diffusion of H along the Cu(111)–Ru(0001) coincidence boundary, commensurate 13:12 supercell, rotated 16.1°, with Ru strained -2.7%/-2.7%; RPBE (remark: the same calculation in r2SCAN missed its lab check; an idealized interface); substitutional H energy relative to the most stable H site there 0.08 eV; excess energy of H on an interstitial site over the most favorable H configuration there 0.00 eV
hydrogen diffusion in bulk face-centered cubic iridium; RPBE (remark: the same calculation in r2SCAN missed its lab check); substitutional H energy relative to the most stable H site there 0.70 eV; excess energy of H on an interstitial site over the most favorable H configuration there 0.00 eV
hydrogen diffusion along the coincidence-site-lattice interface between iridium (111) and titanium-terminated TiN(111), 16:13 heterointerface supercell, azimuthal angle 13.9°, misfit strain of 0.8% and 0.8% accommodated in TiN; RPBE (remark: the same calculation in r2SCAN missed its lab check; an idealized interface); substitutional H energy relative to the most stable H site there 0.89 eV; excess energy of H on an interstitial site over the most favorable H configuration there 0.00 eV
H migration along the hcp Ru (11-24)[1-100] symmetric tilt GB; r²SCAN (remark: this method missed its lab check); substitutional H energy relative to the most stable H site there 1.38 eV; excess energy of H on an interstitial site over the most favorable H configuration there 0.00 eV